## bare Ta(110) slab, surface Ta atom (bonded to 10 Ta, and to Cl of the adsorbate; level with the adsorbate-free surface's top heavy atom; one of 4 alike) beside the adsorbed product of the step HfCl4 → HfCl3* + Cl*, areal coverage of 0.81 per square nanometer
RPBE ΔSCF on r²SCAN+rVV10 geometries results
remark: its lab check passed, but had no case like this; the product may have lower forms
Ta 4f7/2 core-level binding energy (CLBE, Fermi-level reference, aligned to one measured peak): 22.00 eV
Ta 4f7/2 CLS relative to the substrate component: 0.43 eV